[LAK on r²SCAN geometries] amorphous gallium zinc oxide with an atomic Ga:Zn ratio of 1:1, O atom (bonded to 2 Ga and 1 Zn at 1.84 to 2.03 Å), non-defective cell, melt-quench realization 4 (remark: such values missed their lab check; a learned potential made the glass): ¹⁷O quadrupolar coupling constant C_Q = 3.47 MHz
[r²SCAN] MgO [Fm-3m], Ga on Mg's site next to Na on Mg's site, in its lowest form at each charge (remark: the pair may not be bound; not checked against measurements): lowest principal value of the elastic dipole tensor for q = -2, EF = E_VBM (positive = expansive) = 20.2 eV, intermediate principal value of the elastic dipole tensor (positive = expansive) for charge state -2, Fermi level at the VBM = 21.9 eV, largest principal value of the elastic dipole tensor in charge state -2 with the Fermi level at the VBM (positive for lattice expansion) = 23.6 eV
[PBEsol on r²SCAN geometries] NiSi2 (nickel disilicide) [Fm-3m], W_i center (remark: not checked against measurements): W defect formation energy (reference: elemental bulk W) = 0.75 eV
[r²SCAN] amorphous In-Ga oxide (In:Ga = 1:5), Ga atom (with a share of the trapped electrons; neighbours O at 1.84, 1.90 and 1.91 Å; nearest metal Ga at 2.47 Å; 1.73 Å from the defect) at an O vacancy (charge 0; the missing O was bonded to 3 Ga; nearest metals Ga at 1.4 Å, Ga at 1.7 Å, Ga at 2.1 Å, Ga at 3.1 Å and Ga at 3.6 Å) (remark: such values missed their lab check; a learned potential made the glass; the sign means little, as η is near 1): nuclear quadrupole coupling constant C_Q of ⁷¹Ga = 20.9 MHz, ηQ = 0.93
[optB88-vdW//rev-vdW-DF2] the reaction Rh(CH2CHCH2)(CO)2* → Rh(CO)2* + CH2CHCH2* on Si-terminated MnP-type RhSi(011) (axes b < a < c) precovered with 7.6 I per nm², 1.58 nm² cell (remark: the same calculation in rev-vdW-DF2 missed its lab check on clean surfaces' barriers; the surface itself rearranges; the layer rearranges into a higher form than its reference, and a lower one may exist; only an estimate, as no saddle converged): TS energy vs. gas-phase reactant = 1.85 eV
[r²SCAN] amorphous indium gallium zinc oxide with an atomic ratio of In:Ga:Zn = 3:1:1, Zn atom (with a share of the trapped electrons; neighbours O at 1.97, 2.00 and 2.04 Å; nearest metal In at 2.56 Å; 4.96 Å from the defect) at interstitial H (charge -1; as a hydroxyl; nearest metals Zn at 2.6 Å, In at 2.9 Å, In at 2.9 Å, Ga at 3.0 Å and In at 3.1 Å) (remark: a learned potential made the glass; it may ionize in a larger cell; metals trap two of the electrons, and in HSE06 such forms are almost never as stable as charge +1): gain ΔNs in sphere-integrated s-state occupation, referenced to the same atom in the defect-free system = 0.06
[rev-vdW-DF2] Si2Cl6 adsorbed on a PtSi(011) slab (axes b < a < c), Si-terminated and precovered with 15.8 Si per nm², surface cell area 1.58 nm² (remark: this method missed its lab check on clean surfaces; the search may have missed a lower arrangement of the layer): adsorption energy ΔE_ads (exothermic negative) = -0.60 eV, ΔΔE_ads vs. clean surface (positive = weaker binding) = -0.09 eV
[LAK ΔSCF on r²SCAN geometries] amorphous indium gallium zinc oxide with an atomic ratio of In:Ga:Zn = 5:1:6, Ga atom (with a share of the trapped electrons; neighbours O at 1.87, 1.93 and 2.10 Å; H at 1.82 Å; nearest metal In at 2.77 Å; 1.59 Å from the defect) at an O vacancy holding one H (charge -1; as H on metal; the missing O was bonded to 2 In and 1 Ga; nearest metals Ga at 1.6 Å, In at 1.7 Å, In at 2.4 Å, Zn at 3.3 Å and Zn at 3.7 Å) (remark: not checked against measurements; a learned potential made the glass; it may ionize in a larger cell; metals trap two of the electrons, and in HSE06 such forms are almost never as stable as charge +1; without the cell's charged background, about 0.2 eV higher per unit of positive charge): XPS chemical shift ΔEb of the Ga 2p level relative to its mean in the defect-free film = -0.54 eV
[r²SCAN+rVV10] clean ZrN(100) surface with an adsorbed Zn_4 cluster, minimum-energy configuration found, non-reacted with the surface (remark: this method missed its lab check): binding energy per atom relative to isolated adatoms (positive = bound) = 0.29 eV, detachment energy of one atom to an isolated adatom = 0.60 eV, E/atom above the bulk metal = 0.46 eV, energy released per atom on forming the adsorbed cluster from free gas-phase atoms (positive if exothermic) = 1.22 eV, energy to split into supported clusters of 2 and 2 atoms = 0.60 eV
[r²SCAN] amorphous indium gallium zinc oxide with an atomic ratio of In:Ga:Zn = 1:3:6, 11 non-hydroxyl O atoms (those within 4 Å of the defect) at interstitial H (charge -1; as a hydroxyl; nearest metals Ga at 2.5 Å, Zn at 2.7 Å, Ga at 2.8 Å, Zn at 2.9 Å and In at 2.9 Å) (remark: not checked against measurements; a learned potential made the glass; metals trap two of the electrons, and in HSE06 such forms are almost never as stable as charge +1; includes a lasting rearrangement of the glass; without the cell's charged background, about 0.2 eV higher per unit of positive charge): mean initial-state ΔEB(O 1s) relative to the same atoms with no defect = 0.00 eV
[HSE06 ΔSCF on r²SCAN+rVV10 geometries] hydroxylated monoclinic HfO2(-111) surface (2.3 terminal OH/nm², 2.3 bridging OH/nm²), C atom (in C16H40N4Ta; bonded to 2 H, N and C; one of 6 alike) of reacted Ta(NtBu)(NEt2)3 (turned into C16H40N4Ta (with H from the slab, on O)), at a coverage of 0.57/nm² (remark: its lab check passed, but had no case like this; other products may be lower): C 1s core ionization energy (relative to the vacuum level of the surface with no adsorbate, calibrated using one experimental peak) = 290.37 eV
[r²SCAN] molybdenite (molybdenum disulfide) [P63/mmc], nearest-neighbor H_i–F_S pair, 2H phase, experimental lattice parameters, -1 charge state, Cs symmetry: interatomic distance d_H–Mo from the defect H, averaged over 2 adjacent Mo atoms = 1.841 Å, length of the defect's F-H bond = 1.867 Å, total magnetic moment (spin contribution) = 1 μB
[PBEsol ΔSCF on r²SCAN+rVV10 geometries] Si(100)-(2×1), with one F on each dimer atom, surface F atom (bonded to Hf of the adsorbate; 0.7 Å above the adsorbate-free surface's top heavy atom) beside reacted HfCp(NMe2)3 (split into C9H17FHfN2 (with F from the slab, with no bond to the surface) and C2H6N (on Si)), coverage 0.85 per nm² (remark: its lab check passed, but had no case like this; other products may be lower): F 1s core ionization energy (relative to the vacuum level of the surface with no adsorbate, calibrated using one experimental peak) = 689.85 eV
[RPBE//r²SCAN+rVV10] clean (2×2)-reconstructed AlN(0001) with aluminum adatoms, reaction N2H4(g) → NH2* + NH2* (dissociative adsorption; NH2 goes to the Al adatom and NH2 to the Al rest atom) at an adatom and the nearest rest atom (bare Al and bare Al), 1.00 nm² surface cell (remark: not checked against measurements; an electron probably moves on adsorption; the surface has already gained unpaired spins): energy of adsorption before reaction, with negative values for bound states = -1.06 eV
[RPBE on r²SCAN geometries] ZrC (zirconium carbide) [Fm-3m], vacancy-mediated In diffusion, substitutional on the Zr site, paired with V_Zr (remark: not checked against measurements): binding energy of the solute–vacancy pair (positive values mean binding) = 2.68 eV
[HSE06 on r²SCAN+rVV10 geometries] polar o-Hf0.5Zr0.5O2 co-doped on the cation sublattice with Ba (6.25%) and Nb (12.5%), cell relaxed to zero stress, single Hf13Zr13Nb4Ba2O64 SQS, lowest-energy polarization inversion path found with no imposed uniformity, 32 f.u. (remark: not checked against measurements; the saddle is unconfirmed): barrier height for polarization switching = 2.1 meV per formula unit